Computed values

| Crystal | Space group | System | Theory | Electronic density of states near the Fermi level (within about 0.4 eV) [states/eV per atom] |
|---|---|---|---|---|
| tetragonal IrAlO4 | I41md, No. 109 | neutral N interstitial defect, 48 atoms/cell | BEEF-vdW | 0.354 |
| orthorhombic La2AgSi3 | Fmmm, No. 69 | Lu replacing La (next to 4 Ag and 8 Si), substituted fraction x = 1/8 | r2SCAN | 0.365 |